First-principles data

When monoclinic Fe2B in C2/m is calculated with r2SCAN, the mean distance from the Fe site to its first shell of neighbours is 2.429 Å.
When CaFe3ZnAl in P2/m is calculated with r2SCAN, the mean distance from the Fe site to its first shell of neighbours is 2.723 Å.